Calculated properties

Formula  Symmetry  System  Method  Remark  Result
an O vacancy near the interface of orthorhombic HfO2(100) on amorphous SiO2  -  3.0 Å into the orthorhombic HfO2 from interface 1, at a site bonded to 4 Hf  HSE06 hybrid DFT  one site in one model; this method missed its lab check  thermodynamic transition level (+2/+1) with respect to the valence band maximum of orthorhombic HfO<sub>2</sub> 4.06 eV; thermodynamic (+2/+1) charge-state transition level below the CB minimum of orthorhombic-phase HfO<sub>2</sub> 1.97 eV; thermodynamic transition level ε(+2/+1) relative to the valence band maximum of amorphous SiO<sub>2</sub> 4.63 eV; energy from the +2/+1 transition level up to the amorphous SiO<sub>2</sub> CBM 2.84 eV; thermodynamic transition level (+1/0) with respect to the valence band maximum of orthorhombic HfO<sub>2</sub> 4.15 eV; thermodynamic (+1/0) charge-state transition level below the CB minimum of orthorhombic-phase HfO<sub>2</sub> 1.88 eV
PH<sub>3</sub>(ads) on bare monoclinic-phase ZrO<sub>2</sub>(001)  -  not dissociated, surface concentration 0.93E14 cm-2  r2SCAN+rVV10  the surface is metastable, as it has a lower form  deformation energy of the surface 0.10 eV; adsorbate contribution to the deformation energy 0.06 eV; adsorbate-slab interaction energy, excluding deformation energies -1.04 eV; nonlocal dispersion contribution to the adsorption energy -0.20 eV; ΔZPE of adsorption 0.08 eV; highest harmonic wavenumber of the adsorbate 2498 cm-1
the aqueous equilibrium [VO(OH)3] + C6H8O7 ⇌ [VO(C6H6O7)(OH)(H2O)] + H2O  -  ligand, in any protonation state: citrate  ωB97M-V/SMD//B3LYP-D4 with 12 explicit outer waters  not checked against measurements, and ωB97M-V/SMD's mean absolute error on binding constants is 2.5 log units  base-10 logarithm of the equilibrium constant at 25 °C 4.4; standard reaction Gibbs energy at 25 °C -25.3 kJ mol⁻¹
antiferrodistortive strontium titanium trioxide  -  Ag substitutional on Ti (Ag<sub>Ti</sub>), charge -1, spin 1, about C1 symmetry, nucleus: Ag with 6 O at 2.07 to 2.09 Å, part of the defect and with the most spin  DD-PBE0 on HSE06 geometries  some of the distortion may be the host's own  net spin within the atom's Voronoi cell 0.849 electrons
Dy2O3  Ia-3  interstitial Au  r2SCAN meta-GGA  this charge state isn't settled  Bader charge of the Au atom in charge state -2 -1.11 e
dissociation of adsorbed NH<sub>3</sub> to adsorbed NH<sub>2</sub> and H on Mo(321) with 1.8 preadsorbed acetylacetonate ligands per nm²  -  1.67 nm² cell, acac: acetylacetonate  r2SCAN+rVV10//rev-vdW-DF2  not checked against measurements; the layer has a lower arrangement that the search missed  ΔE<sub>rxn</sub> (species adsorbed separately) -1.66 eV
4H-SiC  P63mc  Al on Si's site next to interstitial O, in its lowest form at each charge  DD-r2SCAN  not checked against measurements  (0/+) thermodynamic transition level above the valence band edge 0.27 eV; dε(+1/0)/dP, referenced to the VBM 3 meV/GPa; pressure derivative of the (+1/0) level depth below the conduction-band minimum 0 meV/GPa
hydroxylated monoclinic HfO2(001), with 7.6 bridging OH per nm²  -  band of the bend of OH bonded to two Hf (mixed with the antisymmetric Hf-O stretch of O bonded to three Hf; the 4th highest in wavenumber of 4 such; one mode per cell) at the reacting site before the step O-H* + (O)2HfCl2* → (O)3HfCl* + HCl (earlier: HfCl4 binds at O-H and loses Cl as HCl, then the grafted group loses Cl as HCl to another O-H; one surface proton had also moved), 1.1 nm² cell  rev-vdW-DF2  not checked against measurements; less sure, as it couples to atoms that were held  integrated IR absorption intensity per cell, polarised along the surface normal 11 km/mol